rutile HfO2 (space group P42/mnm), neutral O interstitial, 24-atom cell
functional: HSE06 hybrid DFT
calculated largest energy gap near the Fermi level: 5.840 eV
calculated E_LUMO − E_HOMO: 5.840 eV
observed: HfO2 (phase not stated): band gap = 6.0 eV (gate oxide)